Calculated properties

## trigonal LuGaO₃ (P3m1, no. 156), -3.6% (0001) biaxial strain, out-of-plane dimension fixed
RPBE+D3 results
theoretical smallest direct gap: 1.159 eV

## AgBiOTe (P4/nmm)
DFT-PBEsol results
remark: doubtful: the gap is so narrow that the bands may be crossed or inverted
theoretical smallest direct gap: 0.420 eV

## corundum-type In2O3 (R-3c)
WC results
theoretical smallest direct gap: 0.924 eV
measured: In2O3 (cubic, Ia-3): band gap 2.8 eV

## cinnabar (mercury sulfide) (P3₂21, no. 154), (10-10) biaxial strain, ε = -2.25%
LDA (VWN) results
theoretical smallest direct gap: 1.048 eV
measured: unstrained HgS (α (cinnabar, hexagonal), P3121): band gap 2.0 eV

## β-niobium oxyphosphate (Pnma, no. 62)
DFT-PBEsol results
theoretical smallest direct gap: 2.377 eV

## orthorhombic ordered SnS₀.₆Se₀.₄ (Imm2, no. 44)
DFT-PBE results
theoretical smallest direct gap: 0.381 eV

## BaSrZr2O6 (P4/mmm)
PBE0@PBE results
theoretical smallest direct gap: 6.137 eV

## rocksalt calcium telluride, pressure: 0.5 GPa
GW (G₀W₀@PBE) results
theoretical smallest direct gap: 4.091 eV

## rhombohedral ordered InGa₀.₅Al₀.₅O₃ (R3, no. 146), keeping the Sc₂GaAlO₆ lattice
DFT-HSE06 results
theoretical smallest direct gap: 4.404 eV

## BaCaSn2O6 (P4/mmm)
DFT-PBE results
theoretical smallest direct gap: 1.561 eV

## trigonal ordered In₀.₅Sc₀.₅N (P3m1, no. 156)
PBE0 results
theoretical smallest direct gap: 3.203 eV

## Pb3Hf2SnO9 (P4/mmm), at 3 GPa
DFT-HSE06 results
theoretical smallest direct gap: 3.623 eV